formula  case  theory  remark  surface excess stress per side of the slab, parallel to the 7.14 Å cell axis (negative if compressive) [N/m]  excess stress per surface transverse to the 7.14 Å cell edge (positive values tensile) [N/m]  absolute excess shear stress per surface along the 7.14 Å lattice vector [N/m]
free-standing Hf₀.₅Zr₀.₅O₂ slab (parent phase: polar orthorhombic Pca21, orientation: (111), cation layers: 5)  polar axis c, Hf and Zr in alternate planes, with 1 × (O replaced by 2 F) on each face per 45 Å² cell  r2SCAN+rVV10  not checked against measurements; includes the effect of the field from its faces' net charge  1.42  1.94  0.25